Formula; Case; Functional; Remark; Result
amorphous In-Ga-Zn oxide (In:Ga:Zn = 2:2:1); O atom (bonded to 2 In and 1 Ga at 1.81 to 2.50 Å), defect-free, quenched sample 3; r2SCAN with semicore states; "such values missed their lab check; a learned potential made the glass"; C_Q(¹⁷O) 5.60 MHz
Ga2O3 in the amorphous state; "O atom (bonded to 3 Ga; 2.83 Å from the defect) at interstitial H (charge +1; as a hydroxyl; nearest metals Ga at 2.5 Å, Ga at 2.6 Å, Ga at 2.9 Å, Ga at 3.0 Å and Ga at 3.3 Å)"; HSE06 on r2SCAN geometries; "such values missed their lab check; a learned potential made the glass"; C_Q(¹⁷O) 5.33 MHz
low-density amorphous InGaZnO4 (5.24 g/cm³); O atom (bonded to 2 Ga and 1 Zn at 1.83 to 1.92 Å), quenched sample no. 2, free of defects; LAK on r2SCAN geometries; "such values missed their lab check; a learned potential made the glass"; C_Q(¹⁷O) 5.02 MHz
amorphous indium gallium zinc oxide with an atomic ratio of In:Ga:Zn = 4:1:1; "O atom (bonded to 3 In; 3.14 Å from the defect) at interstitial H (charge -1; as H on metal; nearest metals Zn at 1.6 Å, In at 1.8 Å, In at 3.0 Å, Ga at 3.2 Å and In at 3.2 Å)"; r2SCAN; "such values missed their lab check; a learned potential made the glass; usually not the lowest form at this charge"; "C_Q(¹⁷O) 4.44 MHz; asymmetry parameter η of the electric field gradient tensor 0.28"
a-Ga-Zn-O (cation ratio Ga:Zn = 1:2); O atom (bonded to 2 Ga and 1 Zn at 1.81 to 2.05 Å), quenched sample no. 1, free of defects; LAK on r2SCAN geometries; "such values missed their lab check; a learned potential made the glass"; C_Q(¹⁷O) 3.54 MHz
amorphous In-Ga-Zn oxide (In:Ga:Zn = 2:1:1); O atom (bonded to 2 In and 1 Zn at 1.94 to 2.18 Å), defect-free, quenched sample 5; HSE06 on r2SCAN geometries; "such values missed their lab check; a learned potential made the glass; the sign means little, as η is near 1"; C_Q(¹⁷O) 5.41 MHz
a-In-Zn-O (cation ratio In:Zn = 1:5); "O atom (bonded to 4 Zn; 3.41 Å from the defect) at interstitial H (charge -1; as H on metal; nearest metals Zn at 1.6 Å, Zn at 1.9 Å, Zn at 2.4 Å, Zn at 2.4 Å and Zn at 2.9 Å)"; r2SCAN; "such values missed their lab check; a learned potential made the glass; usually not the lowest form at this charge"; "C_Q(¹⁷O) 2.27 MHz; asymmetry parameter η of the electric field gradient tensor 0.76"
amorphous In-Ga-Zn oxide (In:Ga:Zn = 3:1:1); O atom (bonded to 1 In, 2 Ga and 1 Zn at 1.87 to 2.36 Å), defect-free, quenched sample 2; HSE06 on r2SCAN geometries; "such values missed their lab check; a learned potential made the glass"; C_Q(¹⁷O) 2.19 MHz
amorphous Ga-Zn oxide (Ga:Zn = 5:1); "O atom (of a hydroxyl; neighbours Zn at 1.95 Å (which has 5 O), Ga at 1.96 Å (5 O); H at 0.969 Å; 0.97 Å from the defect) at interstitial H (charge -1; as a hydroxyl; nearest metals Zn at 2.4 Å, Ga at 2.4 Å, Ga at 2.9 Å, Ga at 3.1 Å and Ga at 3.6 Å)"; r2SCAN; "such values missed their lab check; a learned potential made the glass; metals trap two of the electrons, and in HSE06 such forms are almost never as stable as charge +1; includes a lasting rearrangement of the glass"; "C_Q(¹⁷O) 7.92 MHz; asymmetry parameter η of the electric field gradient tensor 0.75"
a-In-Ga-O (cation ratio In:Ga = 1:1); "O atom (bonded to 3 Ga; 3.05 Å from the defect) at interstitial H (charge -1; as a hydroxyl; nearest metals Ga at 2.5 Å, Ga at 2.5 Å, Ga at 2.5 Å, In at 2.5 Å and Ga at 3.1 Å)"; HSE06 on r2SCAN geometries; "such values missed their lab check; a learned potential made the glass; metals trap two of the electrons, and in HSE06 such forms are almost never as stable as charge +1; includes a lasting rearrangement of the glass"; C_Q(¹⁷O) 2.44 MHz
amorphous indium gallium zinc oxide with an atomic ratio of In:Ga:Zn = 10:1:1; "O atom (bonded to 4 In; 2.97 Å from the defect) at an O vacancy holding one H (charge -1; as H on metal; the missing O was bonded to 2 In and 1 Ga; nearest metals Ga at 2.0 Å, In at 2.7 Å, In at 3.0 Å, In at 3.1 Å and In at 3.4 Å)"; LAK on r2SCAN geometries; "such values missed their lab check; a learned potential made the glass; it may ionize in a larger cell; metals trap two of the electrons, and in HSE06 such forms are almost never as stable as charge +1; includes a lasting rearrangement of the glass"; C_Q(¹⁷O) -2.67 MHz
amorphous indium gallium zinc oxide with an atomic ratio of In:Ga:Zn = 1:4:1; "O atom (bonded to 2 In, 1 Ga and 1 Zn; 3.30 Å from the defect) at an O vacancy holding one H (charge +1; as H on metal; the missing O was bonded to 3 Ga; nearest metals Ga at 1.8 Å, Ga at 2.0 Å, Ga at 2.2 Å, Ga at 3.1 Å and Zn at 3.1 Å)"; LAK on r2SCAN geometries; "such values missed their lab check; a learned potential made the glass"; C_Q(¹⁷O) -3.43 MHz
amorphous In-Ga-Zn oxide (In:Ga:Zn = 5:1:3); "O atom (bonded to 2 In and 2 Zn; 3.26 Å from the defect) at an O vacancy holding two H (charge 0; as two H on metals; the missing O was bonded to 2 In and 1 Zn; nearest metals In at 2.1 Å, In at 2.1 Å, Zn at 2.2 Å, In at 3.2 Å and Zn at 3.2 Å)"; LAK on r2SCAN geometries; "such values missed their lab check; a learned potential made the glass"; C_Q(¹⁷O) 4.93 MHz
a-In-Zn-O (cation ratio In:Zn = 1:3); "O atom (bonded to 2 In and 3 Zn; 2.82 Å from the defect) at interstitial H (charge -1; as H on metal; nearest metals Zn at 1.8 Å, Zn at 1.9 Å, In at 2.1 Å, Zn at 2.9 Å and Zn at 3.0 Å)"; LAK on r2SCAN geometries; "such values missed their lab check; a learned potential made the glass; usually not the lowest form at this charge; the sign means little, as η is near 1"; C_Q(¹⁷O) 1.89 MHz
amorphous indium gallium zinc oxide with an atomic ratio of In:Ga:Zn = 4:2:3; "O atom (bonded to 1 In, 1 Ga and 1 Zn; 3.68 Å from the defect) at an O vacancy holding one H (charge +1; as H on metal; the missing O was bonded to 2 In and 1 Ga; nearest metals Ga at 1.6 Å, In at 2.1 Å, In at 2.9 Å, In at 3.1 Å and Ga at 3.2 Å)"; HSE06 on r2SCAN geometries; "such values missed their lab check; a learned potential made the glass"; C_Q(¹⁷O) 4.97 MHz
amorphous In-Ga-Zn oxide (In:Ga:Zn = 1:3:6); "O atom (bonded to 2 Ga and 2 Zn; 3.07 Å from the defect) at interstitial H (charge -1; as H on metal; nearest metals Zn at 1.6 Å, Zn at 1.7 Å, Zn at 2.7 Å, Zn at 3.0 Å and Zn at 3.0 Å)"; LAK on r2SCAN geometries; "such values missed their lab check; a learned potential made the glass; usually not the lowest form at this charge; the sign means little, as η is near 1"; C_Q(¹⁷O) 2.17 MHz
In2O3 in the amorphous state; O atom (bonded to 4 In at 2.14 to 2.35 Å), quenched sample no. 1, free of defects; r2SCAN with semicore states; "such values missed their lab check; a learned potential made the glass"; C_Q(¹⁷O) -2.16 MHz
amorphous indium gallium zinc oxide with an atomic ratio of In:Ga:Zn = 5:1:6; O atom (bonded to 3 In at 2.10 to 2.17 Å), quenched sample no. 4, free of defects; r2SCAN; "such values missed their lab check; a learned potential made the glass"; "C_Q(¹⁷O) 3.46 MHz; asymmetry parameter η of the electric field gradient tensor 0.56"
a-In-Ga-O (cation ratio In:Ga = 3:1); O atom (bonded to 1 In and 2 Ga at 1.86 to 2.14 Å), quenched sample no. 3, free of defects; LAK on r2SCAN geometries; "such values missed their lab check; a learned potential made the glass"; C_Q(¹⁷O) 4.54 MHz
amorphous In-Ga-Zn oxide (In:Ga:Zn = 1:1:2); O atom (bonded to 1 In, 1 Ga and 2 Zn at 1.98 to 2.21 Å), defect-free, quenched sample 2; HSE06 on r2SCAN geometries; "such values missed their lab check; a learned potential made the glass"; C_Q(¹⁷O) 1.84 MHz
amorphous indium gallium zinc oxide with an atomic ratio of In:Ga:Zn = 3:1:2; "O atom (bonded to 3 In; to 4 In without the defect; 3.44 Å from the defect) at interstitial H (charge -1; as a hydroxyl; nearest metals Zn at 2.5 Å, Ga at 2.6 Å, Zn at 2.6 Å, Zn at 2.6 Å and In at 2.7 Å)"; LAK on r2SCAN geometries; "such values missed their lab check; a learned potential made the glass; it may ionize in a larger cell; metals trap two of the electrons, and in HSE06 such forms are almost never as stable as charge +1; includes a lasting rearrangement of the glass; the sign means little, as η is near 1"; C_Q(¹⁷O) -3.11 MHz
amorphous indium gallium zinc oxide with an atomic ratio of In:Ga:Zn = 3:2:1; O atom (bonded to 2 In and 1 Ga at 1.84 to 2.28 Å), quenched sample no. 1, free of defects; r2SCAN with semicore states; "such values missed their lab check; a learned potential made the glass"; C_Q(¹⁷O) 5.21 MHz
a-Ga-Zn-O (cation ratio Ga:Zn = 1:1); "O atom (bonded to 2 Ga and 2 Zn; 2.66 Å from the defect) at an O vacancy holding one H (charge -1; as H on metal; the missing O was bonded to 2 Ga and 2 Zn; nearest metals Ga at 1.3 Å, Zn at 1.8 Å, Zn at 2.1 Å, Zn at 3.2 Å and Zn at 3.4 Å)"; LAK on r2SCAN geometries; "such values missed their lab check; a learned potential made the glass; metals trap two of the electrons, and in HSE06 such forms are almost never as stable as charge +1"; C_Q(¹⁷O) 2.63 MHz
amorphous indium gallium zinc oxide with an atomic ratio of In:Ga:Zn = 1:2:1; "O atom (bonded to 1 In, 1 Ga and 2 Zn; 3.89 Å from the defect) at an O vacancy (charge +2; the missing O was bonded to 1 In, 1 Ga and 1 Zn; nearest metals Zn at 2.1 Å, Ga at 2.7 Å, In at 2.9 Å, Zn at 3.4 Å and Ga at 3.5 Å)"; LAK on r2SCAN geometries; "such values missed their lab check; a learned potential made the glass; includes a lasting rearrangement of the glass"; C_Q(¹⁷O) 2.85 MHz
a-In-Zn-O (cation ratio In:Zn = 5:1); "O atom (neighbours Zn at 2.00 Å (which has 4 O), In at 2.06 Å (4 O), In at 2.18 Å (6 O), In at 2.33 Å (6 O); 3.22 Å from the defect) at an O vacancy (charge 0; the missing O was bonded to 3 In and 1 Zn; nearest metals In at 1.8 Å, Zn at 2.4 Å, In at 2.6 Å, In at 2.7 Å and In at 3.0 Å)"; LAK on r2SCAN geometries; "such values missed their lab check; a learned potential made the glass; it may ionize in a larger cell"; "C_Q(¹⁷O) -2.76 MHz; asymmetry parameter η of the electric field gradient tensor 0.77"